{"compound": "the gas-phase dissociation Rh(Me-amd)⁺ → Rh + Me-amd⁺ (rearranged)", "system": "Me-amd: N,N'-dimethylacetamidinato", "method": "ωB97M-V//ωB97X-D3(BJ)", "remark": "not checked against measurements; a ground state's spin is unsure; an atom's spin-orbit lowering may be too small", "energy of dissociation at 0 K [eV]": 4.90}